Crystal, Case, Theory, Remark, Result
H interstitial in amorphous In-Ga-Zn-O (In:Ga:Zn = 2:1:3), mean over O[2Ga+1Zn] environments, r2SCAN, a learned potential made the glass; not checked against measurements, ΔE vs the average O site for the +1 charge state 0.22 eV
an O vacancy in amorphous In-Zn oxide (In:Zn = 1:3), mean over O sites bonded to 1 In + 4 Zn, r2SCAN, a learned potential made the glass; not checked against measurements, ΔE vs the average O site for the +2 charge state 0.03 eV
an O vacancy in amorphous InGaZnO4 of low density (5.53 g/cm³), mean over O sites bonded to 1 In + 3 Zn, r2SCAN, a learned potential made the glass; not checked against measurements, ΔE vs the average O site for the +2 charge state 0.04 eV
H interstitial in amorphous In-Ga-Zn-O (In:Ga:Zn = 2:1:2), mean over O sites with In2Ga1Zn1 coordination, r2SCAN, a learned potential made the glass; not checked against measurements, ΔE vs the average O site for the +1 charge state 0.15 eV
a-Ga-Zn-O (Ga:Zn = 1:5) containing an H_i defect, mean across O sites with 3 Zn in the first coordination shell, r2SCAN, a learned potential made the glass; not checked against measurements, ΔE vs the average O site for the +1 charge state -0.49 eV
oxygen vacancy in amorphous In–Ga–Zn–O (In:Ga:Zn = 1:1:2), mean over O[2In+1Ga] environments, r2SCAN, a learned potential made the glass; not checked against measurements, ΔE vs the average O site for the +2 charge state 0.19 eV
V_O in a-Ga-Zn-O (Ga:Zn = 1:1), mean over O[2Ga+2Zn] environments, r2SCAN, a learned potential made the glass; not checked against measurements, ΔE vs the average O site for the +2 charge state -0.21 eV
V_O in a-In-Ga-O (In:Ga = 2:1), mean over O[1In+3Ga] environments, r2SCAN, a learned potential made the glass; not checked against measurements, ΔE vs the average O site for the +2 charge state 0.22 eV
H interstitial in amorphous In-Ga-Zn-O (In:Ga:Zn = 4:1:1), mean across O sites with 4 In in the first coordination shell, r2SCAN, a learned potential made the glass; not checked against measurements, ΔE vs the average O site for the +1 charge state 0.14 eV
H interstitial in amorphous In-Ga-Zn-O (In:Ga:Zn = 4:2:3), mean over O[2Ga+1Zn] environments, r2SCAN, a learned potential made the glass; not checked against measurements, ΔE vs the average O site for the +1 charge state -0.04 eV
interstitial H in amorphous In-Ga-Zn oxide (In:Ga:Zn = 5:1:6), mean over O sites bonded to 1 In + 3 Zn, r2SCAN, a learned potential made the glass; not checked against measurements, ΔE vs the average O site for the +1 charge state 0.03 eV
oxygen vacancy in amorphous In–Ga–Zn–O (In:Ga:Zn = 1:3:6), mean over O[1In+2Ga] environments, r2SCAN, a learned potential made the glass; not checked against measurements, ΔE vs the average O site for the +2 charge state 0.43 eV